First-principles data

Task: estimate the DFT-r2SCAN result for Ba3FGe2H3Ni2 in Imm2, #44.
Answer: magnetic moment 0.00 μ_B/atom

Q: What does r²SCAN, of the electrons alone, at long wavelengths give for Mg2Si2As3P in C2?
A: The n_max − n_min is 0.069 and the refractive index is 2.908.

Task: estimate the r²SCAN+rVV10 result for SbSn2Te2 in Pmn2_1, #31.
Answer: magnetic moment 0.00 μ_B/atom

Q: What does DFT-r2SCAN give for Mn4SbTe4 in I-4?
A: The ΔE_f is -0.28 eV atom⁻¹.

Q: What does DFT-r2SCAN give for ScGe2 in Cmcm?
A: The shear elastic modulus is 60 GPa and the Young's modulus (Y) is 147 GPa.

Q: What does Boltzmann equation in PET-MAD, on a structure that the potential relaxed and DFT didn't give for AlF6Ga in R-3, #148 (temperature: 300)?
A: The mean lattice thermal conductivity κ_L at 300 K (BTE, machine learning potential) is 11.37 W m⁻¹ K⁻¹, the κ_L along the highest-κ_L direction (BTE, MLIP, 300 K) is 13.99 W m⁻¹ K⁻¹, the LTC in the most thermally resistive direction at 300 K from the phonon Boltzmann equation with MLIP force constants is 10.06 W m⁻¹ K⁻¹, the MLIP-based Boltzmann-transport lattice thermal conductivity anisotropy (highest/lowest direction) at 300 K is 1.39, the average isotopically pure lattice thermal conductivity at 300 K (BTE, machine-learning potential) is 11.40 W m⁻¹ K⁻¹ and the mean relative phonon linewidth at 300 K (BTE, machine-learning potential) is 1.54 %.

Q: What does DFT-HSE06 give for CuLi2TaTe4 in P-42m, #111?
A: The computed direct band gap is 2.46 eV.

Task: estimate the r²SCAN+rVV10 result for At3NaPb (010) in Imm2, #44.
Answer: surface energy σ 0.20 J m⁻²

Task: estimate the DFT-r2SCAN result for C20H56Br in Cmm2.
Answer: minimum plasma energy over polarizations 0.00 eV, ω_p,mid/ω_p,max (principal values) 0.40, flat-surface solar absorptance 76 %, visible light transmittance of a film 10 nm thick 99 %, −ε_1/ε_2 at 633 nm 0.00 and reflectance R at λ = 633 nm 26 %

Task: estimate the rev-vdW-DF2 result for Sb4Se3 in R-3m.
Answer: ΔE_f -0.18 eV atom⁻¹

Q: What does r²SCAN+U+rVV10 give for F13O2V3 in P2_1/m, #11?
A: The energy relative to competing phases is 57 meV/atom.

Task: estimate the r²SCAN+rVV10 result for CsAg3Hg2SnAs4Se12 in C2.
Answer: bulk modulus 25 GPa